Simulation summary

crystal & symmetry & case & method & net magnetization [μ_B/atom] \\
\hline
LiMnSnO4 & Pmc21 & spin-polarized, FM & revTPSS & 0.57 \\
Sr2CuWO6 & I4/m & - & rSCAN & 0.10 \\
ZrVS4 & P-3m1 & +1% biaxial strain in the (0001) plane & LDA & 0.17 \\
TiCrN2 & P4/mmm & under biaxial strain of +1.2% in the (110) plane & r²SCAN+rVV10 & 0.64 \\